Computed values

We ran LDA on cubic Zr3As (space group Pm-3n, cubic) and found that its formation energy per atom is -0.50 eV per atom. When rhombohedral Eu4CdSTe4 (space group R3m, rhombohedral) is calculated with PET-OMat-S (machine-learned potential), the formation energy per atom is -1.48 eV per atom.